the monoclinic InAgRbCl$_6$(100) surface (space group C2) (6.9 Å film) was studied in LDA, where its WF equals 6.81 eV.
Cl substituting for S (site 3 of 5) in a sheet of Hf3Ti2S10 (1 in 20) was studied in HSE06 (remark: doubtful), where its WF equals 5.51 eV.
the tetragonal In$_8$Sr(100) surface (space group I4/mmm) (14.7 Å film) was studied in LDA, where its WF equals 3.86 eV.
the rhombohedral Ca$_4$S$_3$(10$\bar{1}$1) surface (space group R$\bar{3}$m) (6.8 Å film) was studied in PBEsol, where its WF equals 3.61 eV.
Within HSE06, a (001)-oriented slab of Ni$_5$GeAs$_2$ (about 11 Å thick (on the ordered crystal's own axes)) is found to have a WF of 5.17 eV.
Experiment gives CoSi (P213) a work function of 4.87 eV (polycrystal). Within r²SCAN, the (001) surface of CoSi (space group P21/c) (9.0 Å film) is found to have a WF of 4.59 eV.
Within r²SCAN, the (100) surface of LaPd7As2 (space group I4/mmm) (4.1 Å film) is found to have a WF of 3.94 eV.
Experiment gives Sn (phase not stated) a work function of 4.42 eV (relatively uncertain value, contact potential difference). the cubic tin(110) surface (space group Pa$\bar{3}$) (8.5 Å film) was studied in PBEsol (remark: doubtful: the cells may differ in a second way, such as a distortion that only some of them made, so their differences needn't come from the stated change), where its WF equals 4.15 eV.